{"formula": "anatase titanium(IV) oxide", "sg": "I4_1/amd, No. 141", "case": "Fe dopant on a Ti site, charge -1, spin 5/2, about D2d symmetry, nucleus: O with 2 Ti at 1.88 to 1.95 Å and 1 Fe at 1.98 Å, 1.98 Å from the atom with the most spin, mean of 4 alike", "xc": "r2SCAN on HSE06 geometries", "remark": "in a test radical the isotropic part was over 25% off the all-electron value", "¹⁷O Fermi contact term [MHz]": -15.2, "anisotropic ¹⁷O hyperfine coupling constant b (A∥ = a + 2b) [MHz]": -2.02}
{"formula": "Si2N2O", "sg": "Cmc21", "case": "N on O's site next to a vacancy of O, charge 0, spin 1/2, about Cs symmetry, nucleus: O with 2 Si at 1.63 Å, 5.17 Å from the atom with the most spin, mean of 2 alike", "xc": "HSE", "¹⁷O Fermi contact term [MHz]": -2.40, "anisotropic ¹⁷O hyperfine coupling constant b (A∥ = a + 2b) [MHz]": -0.41, "C_Q(¹⁷O) [MHz]": -5.48, "EFG asymmetry (V_xx − V_yy)/V_zz": 0.06, "local spin population from Voronoi analysis [electrons]": 0.002, "p-projected spin magnetization within the atom's PAW sphere [electrons]": 0.002}
{"formula": "α-Al2O3", "sg": "R-3c", "case": "Ge on Al's site next to interstitial H, charge +1, spin 1/2, about C1 symmetry, nucleus: O with 3 Al at 1.85 to 1.99 Å and 1 Ge at 1.93 Å, 1.93 Å from the atom with the most spin", "xc": "r2SCAN on HSE06 geometries", "remark": "this charge is never the stable one; in a test radical the isotropic part was over 25% off the all-electron value", "¹⁷O Fermi contact term [MHz]": -140, "anisotropic ¹⁷O hyperfine coupling constant b (A∥ = a + 2b) [MHz]": -20.2}
{"formula": "monoclinic hafnium(IV) oxide", "sg": "P2_1/c, No. 14", "case": "interstitial C, charge -1, spin 1/2, about C1 symmetry, nucleus: O with 1 C at 1.43 Å and 3 Hf at 2.10 to 2.28 Å, 1.43 Å from the atom with the most spin", "xc": "r2SCAN on HSE06 geometries", "remark": "this charge is never the stable one; in a test radical the isotropic part was over 25% off the all-electron value", "¹⁷O Fermi contact term [MHz]": -27.6, "anisotropic ¹⁷O hyperfine coupling constant b (A∥ = a + 2b) [MHz]": -23.0}
{"formula": "monoclinic hafnium zirconate (HfZrO4)", "sg": "Pc, No. 7", "case": "O self-interstitial complexed with the O self-interstitial, polar orthorhombic phase, Hf and Zr in alternate (001) planes, charge +1, spin 1/2, about C1 symmetry, nucleus: O with 1 O at 1.32 Å, 1 Zr at 2.18 Å and 1 Hf at 2.19 Å, part of the defect and with the most spin", "xc": "HSE", "remark": "this charge is never the stable one", "¹⁷O Fermi contact term [MHz]": -47.6, "anisotropic ¹⁷O hyperfine coupling constant b (A∥ = a + 2b) [MHz]": -94.2, "local spin population from Voronoi analysis [electrons]": 0.519, "s-orbital spin population in the atom's PAW sphere [electrons]": 0.009, "p-projected spin magnetization within the atom's PAW sphere [electrons]": 0.451}
{"formula": "wurtzite zinc monoxide", "sg": "P6_3mc, No. 186", "case": "Ru dopant on a Zn site, charge +3, spin 1/2, about Cs symmetry, nucleus: O with 4 Zn at 1.93 to 1.99 Å, 3.95 Å from the atom with the most spin, mean of 2 alike", "xc": "r2SCAN on HSE06 geometries", "remark": "in a test radical the isotropic part was over 25% off the all-electron value", "¹⁷O Fermi contact term [MHz]": -3.86, "anisotropic ¹⁷O hyperfine coupling constant b (A∥ = a + 2b) [MHz]": -1.62}
{"formula": "bixbyite diindium trioxide", "sg": "Ia-3, No. 206", "case": "Ti dopant on an In site complexed with the O self-interstitial, charge 0, spin 1/2, on the In site with 6 O at a mean 2.19 Å, about C1 symmetry, nucleus: O with 1 Ti at 1.95 Å, 1 O at 2.04 Å and 2 In at 2.12 to 2.23 Å, 2.04 Å from the atom with the most spin", "xc": "PBEsol on HSE06 geometries", "remark": "this charge is never the stable one", "¹⁷O Fermi contact term [MHz]": -50.7, "anisotropic ¹⁷O hyperfine coupling constant b (A∥ = a + 2b) [MHz]": -68.6, "C_Q(¹⁷O) [MHz]": -3.84, "local spin population from Voronoi analysis [electrons]": 0.438}
{"formula": "tetragonal strontium titanium trioxide", "case": "Mg dopant on a Ti site, charge -1, spin 1/2, about C1 symmetry, nucleus: O with 1 Ti at 1.95 Å, 1 Mg at 2.10 Å and 2 Sr at 2.57 to 2.61 Å, with the most spin", "xc": "r2SCAN on HSE06 geometries", "remark": "this charge is never the stable one; some of the distortion may be the host's own; in a test radical the isotropic part was over 25% off the all-electron value", "¹⁷O Fermi contact term [MHz]": -59.9, "anisotropic ¹⁷O hyperfine coupling constant b (A∥ = a + 2b) [MHz]": -70.1}
{"formula": "quartz (silicon(IV) oxide)", "sg": "P3_221, No. 154", "case": "O self-interstitial, charge -1, spin 1/2, about C1 symmetry, nucleus: O with 2 Si at 1.69 to 1.80 Å, part of the defect, 1.98 Å from the atom with the most spin", "xc": "HSE", "¹⁷O Fermi contact term [MHz]": -16.5, "anisotropic ¹⁷O hyperfine coupling constant b (A∥ = a + 2b) [MHz]": -80.7, "local spin population from Voronoi analysis [electrons]": 0.464, "s-orbital spin population in the atom's PAW sphere [electrons]": 0.006, "p-projected spin magnetization within the atom's PAW sphere [electrons]": 0.407}
{"formula": "monoclinic indium gallium zinc oxide (InGaZnO4)", "sg": "P2/m, No. 10", "case": "Al dopant on a Zn site complexed with a N dopant on an O site, Ga and Zn ordered in rows, charge +1, spin 1/2, on the O site with 2 Ga and 2 Zn at a mean 2.03 Å, about Cs symmetry, nucleus: O with 2 Ga at 1.89 to 2.17 Å and 2 Zn at 1.96 to 1.99 Å, 2.81 Å from the atom with the most spin, mean of 2 alike", "xc": "HSE", "¹⁷O Fermi contact term [MHz]": -11.0, "anisotropic ¹⁷O hyperfine coupling constant b (A∥ = a + 2b) [MHz]": -5.20, "local spin population from Voronoi analysis [electrons]": 0.027, "s-orbital spin population in the atom's PAW sphere [electrons]": 0.002, "p-projected spin magnetization within the atom's PAW sphere [electrons]": 0.024}
{"formula": "monoclinic ZrO2", "sg": "P21/c", "case": "Si on Zr's site, charge -1, spin 1/2, about C1 symmetry, nucleus: O with 3 Zr at 2.06 to 2.17 Å, 2.82 Å from the atom with the most spin", "xc": "r2SCAN on HSE06 geometries", "remark": "in a test radical the isotropic part was over 25% off the all-electron value", "¹⁷O Fermi contact term [MHz]": -27.6, "anisotropic ¹⁷O hyperfine coupling constant b (A∥ = a + 2b) [MHz]": -2.36}
{"formula": "beta-Ga2O3", "sg": "C2/m", "case": "C on O's site, charge +3, spin 1/2, on the O site with 3 Ga at a mean 1.91 Å, about C1 symmetry, nucleus: O with 1 C at 1.37 Å and 2 Ga at 1.94 to 2.20 Å, 1.37 Å from the atom with the most spin", "xc": "r2SCAN on HSE06 geometries", "remark": "this charge is never the stable one; in a test radical the isotropic part was over 25% off the all-electron value", "¹⁷O Fermi contact term [MHz]": -18.3, "anisotropic ¹⁷O hyperfine coupling constant b (A∥ = a + 2b) [MHz]": -13.9}